Computed values

Si(100)-(2×1) passivated with one H per dimer atom (two per dimer), etch step (*Si)2SiCl2 + HCl(g) → (*Si)SiCl3 + *SiH (HCl breaking the Si-Si back bond; once the site has reacted with 1 HCl), simulation cell with a 1.18 nm² cross-section parallel to the surface / HSE06-D3(BJ)//r2SCAN+rVV10 (remark: not checked against measurements) / adsorption energy before reaction (negative if bound): -0.21 eV / reaction energy ΔE = E(product) − E(separated reactants), most favorable site found: -0.49 eV